Calculated properties

compound  symmetry  theory  result
Ni-Pt-Au compound Ni$_{2}$Pt$_{8}$Au  C2/m, no. 12  DFT-r2SCAN  mean Bader basin volume V$_{Bader}$ of Ni 9.9 Å³; mean Bader basin volume V$_{Bader}$ of Pt 15.9 Å³; mean Bader basin volume V$_{Bader}$ of Au 15.7 Å³
Mo-Ru compound MoRu$_{3}$  Pmm2, no. 25  DFT-r2SCAN  mean Bader basin volume V$_{Bader}$ of Mo 12.8 Å³; mean Bader basin volume V$_{Bader}$ of Ru 14.4 Å³